At the r2SCAN level, an O atom (bonded to 2 In and 1 Ga; 3.29 Å from the defect) at an O vacancy (charge 0; the missing O was bonded to 2 In and 1 Ga; nearest metals Ga at 1.7 Å, In at 1.9 Å, In at 2.0 Å, Ga at 3.7 Å and In at 3.7 Å) in a-InGaO (In:Ga = 1:1) (remark: not checked against measurements; a learned potential made the glass; the structure isn't a minimum in HSE06; with the core hole its sign may differ) shows an initial-state O 1s binding-energy shift (relative to its element's mean in the defect-free film) of -0.46 eV and an initial-state O 1s binding-energy shift (relative to the same atom without the defect) of 0.17 eV.

At the ωB97M-V/SMD//B3LYP-D4 level, Ge-H bond breaking in GeH3-H (etch species: OH⁻, solvent: water) (3 additional explicit H₂O, etchant at 1 mol L⁻¹, associative reaction path) (remark: this method missed its lab check; the change with temperature is unreliable; rough, as its top isn't a saddle; ωB97M-V's barriers for Ge and SiGe are far above those from measured etch rates) shows a Gibbs energy barrier at 80 °C (largest rise from the reactants or any minimum reached first) of 125.3 kJ/mol and a log10 of the Eyring rate per bond in s⁻¹ (80 °C, 1 mol/L of etchant) of -5.7.

According to DD-RSH-CAM, a B interstitial defect in GaAl7N8 (Cm) (alloy with ordered site occupancies) (remark: a lower state may be missing; a charge may not be stable; this method missed its lab check) has a transition level above valence band (-1/-2) of 5.89 eV and a transition level below conduction band (-1/-2) of 0.09 eV.

According to PBEsol ΔSCF on r²SCAN+rVV10 geometries, a surface Zr atom (bonded to 7 O, and to F of the adsorbate; 1.4 Å below the adsorbate-free surface's top heavy atom) beside reacted hexafluorobutadiene (split into C4F4 (on O and Zr) and 2 × F (on Zr)) on clean m-ZrO2(-111) (θ = 0.75 nm⁻²) (remark: its lab check passed, but had no case like this; its calibration, in a metal, may not carry over; other products may be lower; less sure for a transition metal in a compound) has a core-level Zr 3d5/2 binding energy (from the vacuum level of the adsorbate-free surface, calibrated to one measured line) of 186.30 eV.

According to HSE06, a Mo substitutional on Sc in cubic Sc2O3 (substitutional site 8a, coordination number 6 with O ligands, mean bond length at the site 2.12 Å) has a zero phonon line (electron capture at charge +2) of 3.18 eV, a relaxation energy (electron capture at charge +2) of 0.99 eV, a mean phonon energy (electron capture at charge +2) of 84 meV, a lower bound on the Huang Rhys factor (electron capture at charge +2) of 11.9, a classical barrier to nonradiative capture (electron capture at charge +2) of 1.20 eV and an emission peak if radiative (electron capture at charge +2) of 2.18 eV.

According to rev-vdW-DF2//r²SCAN+rVV10, the reaction [C6H4N3]H* + Hf(NMe2)4 → [C6H4N3]Hf(NMe2)3* + HNMe2 (Hf(NMe2)4 = tetrakis(dimethylamido)hafnium) at a full inhibitor layer of benzotriazole (bound by benzotriazole → C6H5N3*; 1.9 per nm²) on bare Ru(0001) surface (slab cell with a surface area of 1.57 nm²) (remark: not checked against measurements; a higher saddle may lie on the way) has a transition-state energy (relative to the separated reactants) of -0.53 eV and an activation barrier (from the adsorbed state) of 0.45 eV.

At the r²SCAN+rVV10 level, Si(OEt)4 adsorbed on bare β-Ga2O3(010) (associative (non-dissociative) adsorption at 0.73 nm⁻²) (remark: the surface is metastable, as it has a lower form; a bond of the surface opens) shows a shortest bond from adsorbate O to surface Ga of 1.88 Å, a shortest bond from adsorbate Si to surface O of 1.76 Å, a largest change in Si-O bond length on adsorption of 0.254 Å and a largest change in C-O bond length on adsorption of 0.037 Å.

At the scalar-relativistic PBE0 level, a pair of neutral Si and Xe atoms in vacuum (head-on impact, CM-frame energies, lowest electronic state obtained) (remark: not checked against measurements) shows a distance of closest approach (at 1000 eV) of 0.565 Å and a distance of closest approach (at 3000 eV) of 0.378 Å.

According to RPBE, a single Ru atom adsorbed at an A-type, square-microfaceted step of Cu(111) (remark: the same calculation in r2SCAN+rVV10 missed its lab check on barriers; the adatom is metastable, as it's lower once it enters or rearranges the surface) has a hopping barrier on the upper terrace of 0.073 eV, a hopping barrier along the step's foot of 0.398 eV, a barrier for descending the step by a hop, from its upper edge of 0.806 eV, a Ehrlich-Schwoebel barrier by a hop (descent saddle less terrace saddle) of 0.704 eV, a barrier for descending the step by exchange, from its upper edge of 0.078 eV and a Ehrlich-Schwoebel barrier by exchange (descent saddle less terrace saddle) of -0.024 eV.

At the r²SCAN+rVV10 level, polar orthorhombic (Pca21) HfO2 with V on 12.5% of the cation sites and N on 6.25% of the anion sites (zero external stress, single Hf28V4O60N4 SQS cell, lowest-lying free (unconstrained) switching path found, 32-f.u. cell) (remark: not checked against measurements) shows a switching barrier of 60.3 meV per formula unit.

According to optB88-vdW//rev-vdW-DF2, the reaction Co(iPr-dad)2* → Co(iPr-dad)* + iPr-dad* on Si-terminated CoSi2(111) precovered with 4.0 I per nm² (1.49 nm² cell, iPr-dad: 1,4-diisopropyl-1,4-diazabutadiene) (remark: the same calculation in rev-vdW-DF2 missed its lab check on clean surfaces' barriers; the path may rise further; only an estimate, as no saddle converged) has an activation barrier from the adsorbed reactant of 1.67 eV and an energy of the transition state relative to the gas-phase reactant of 0.00 eV.

At the transition-state theory on optB88-vdW//r²SCAN+rVV10 level, bis(cyclopentadienyl)dimethylhafnium adsorbed on β-Si3N4(0001) with 6.0 OH/nm² and 6.0 NH/nm² (1.50 nm² periodic slab, gas held at 10 Pa) (remark: not checked against measurements; the slab has a lower form) shows a log10 of the equilibrium fractional coverage by the intact molecule, ignoring reactions (250 °C) of -7.0.

According to RPBE on r²SCAN geometries, the anti-phase boundary on the (112) plane in RuAl (Pm-3m) (R = 1/2[11-1], after in-plane sliding away from the ideal structure) (remark: the same calculation in r2SCAN missed its lab check) has a fault energy of 863 mJ/m².

At the RPBE//rev-vdW-DF2 level, the reaction Rh(hfac)(CO)2(g) + CH3CH(CH3)OH(g) → Rh(s) + 1/2 Hhfac(g) + CH3C(CH3)O(g) + CHF3(g) + 1/4 C2H4(g) + 3 CO(g) (Hhfac: hexafluoroacetylacetone (enol), hfac: hexafluoroacetylacetonate) (remark: this method missed its lab check, putting depositions too far uphill) shows an electronic reaction energy of 1.84 eV, a reaction free energy with each gas at 1 bar (200 °C) of -1.33 eV, a reaction free energy with each gas at 1 bar (300 °C) of -1.93 eV and a reaction free energy with each gas at 1 bar (400 °C) of -2.51 eV.

According to r²SCAN+rVV10, a shorted capacitor of wurtzite Al0.67Sc0.33N (0001) between Ti-ended TiN(111) electrodes (8 cation planes thick, ordered alloy with zigzag chains of the rarer cation, rock-salt TiN strained to fit the film, single domain, with 1/3 N added for each outermost cation at its top interface, polarized away from the top interface, at the interface that the polarization points away from) (remark: not checked against measurements; the electrode is strained by up to 5.6%; an interface reacted) has a distance from the film's outermost cations to the electrode's first plane of 2.48 Å, a buckling of the electrode's first plane of 0.04 Å, a Bader charge of the nearer half of the electrode of 11.06 e/nm², a mean Bader charge of the film's outermost N of -1.94 e and a greatest height of the film's N beyond its outermost cations of 1.32 Å.

According to transition-state theory on CCSD(T)//PBE0-D3(BJ), the gas-phase reaction GeCl3(NEt2) → GeCl3(NHEt) + C2H4 (remark: not checked against measurements) has a log10 of the high-pressure rate constant in s⁻¹ (200 °C) of -20.0, a log10 of the high-pressure rate constant in s⁻¹ (300 °C) of -14.1 and a log10 of the high-pressure rate constant in s⁻¹ (400 °C) of -10.0.